Compound; System; Theory; Remark; Initial-state shift ΔE_init(C 1s) relative to C bonded to 3 H and N in a free CpHf(NMe2)3 molecule [eV]
La2O3(0001) (hexagonal, hydroxylated, 10.0 OH/nm²); "C atom (in C7H12HfNO; bonded to 3 H and N; one of 2 alike) of the adsorbed product of the step O-Hf(C5H5)(NMe2)2* + H2O → O-Hf(C5H5)(NMe2)(OH)* + HNMe2 (earlier: HfCp(NMe2)3 binds at O-H and loses NMe2 as HNMe2), coverage 0.83 per nm²"; r2SCAN ΔSCF on r2SCAN+rVV10 geometries; "not checked against measurements; one of several forms of this termination; the surface is metastable, as it has a lower form; the product may have lower forms"; -0.53